We ran GGA-PBEsol on the band of the antisymmetric Hf-N stretch of N bonded to two C and Hf (mixed with the rock of CH3 bonded to N; symmetric N-C stretch of CH3 bonded to N; one mode per cell) at the reacting site after the step Zn-O-H* + Hf(NMe2)4 → Zn-O-Hf(NMe2)3* + HNMe2 (earlier: ZnMe2 binds at O-H and loses Me as CH4, then H2O replaces the grafted group's Me with OH, releasing CH4) on α-cristobalite SiO2(101) surface with 4.9 single silanol groups per nm² (cell area 1.6 nm²) (remark: not checked against measurements; the product may have lower forms; rough, from few k-points) and found that its integrated IR absorption intensity per cell, summed over both in-plane polarisations is 40 km/mol.